DFT results

Compound, Symmetry, System, Functional, Remark, Unit cell dimension a [Å], Lattice constant c [Å], D_calc [g cm⁻³], Average nearest-neighbour interatomic distance [Å], Shortest Te–neighbor distance in the first coordination shell [Å], Longest Te–X distance (X = first-shell neighbor) [Å]
MnCdTe2, R3m, at 1 GPa, PBEsol, not the ground state, 4.492, 21.67, 5.561, 2.703, 2.664, 2.790